Calculated properties

compound  theory  shortest La-O distance to the leaving ligand in the reactant [Å]  longest La-O distance to the leaving ligand in the reactant [Å]  total Wiberg-Mayer bond order to the leaving ligand  Bader charge on the leaving ligand in the reactant [e]  electronic dissociation energy to unrelaxed fragments [kJ/mol]
gas-phase reaction La(OAc)3 → La(OAc)2 + OAc  PBE0-D3(BJ)  2.434  2.437  0.83  -0.77  589